Simulation summary

The recoil ejection of GeCl from the surface of HCl/Ge(100) at a coverage of 3.1 HCl per nm² (starting from the clean p(2×2) buckled-dimer surface) (individual trajectory after a 6.964 eV surface-normal kick toward the vacuum on GeCl as a whole, linked to the slab by 3 Ge–Ge bonds, its Ge located 2.03 Å below the uppermost atom, 1.28 nm² cell at 0 K) was studied in r²SCAN molecular dynamics, where its GeCl height at 16.19 fs relative to its initial position equals 0.56 Å, its GeCl height at 31.59 fs relative to its initial position equals 1.03 Å, its GeCl height at 51.39 fs relative to its initial position equals 1.54 Å, its GeCl height at 73.39 fs relative to its initial position equals 2.03 Å, its GeCl height at 97.59 fs relative to its initial position equals 2.50 Å and its GeCl height at 128.39 fs relative to its initial position equals 3.03 Å.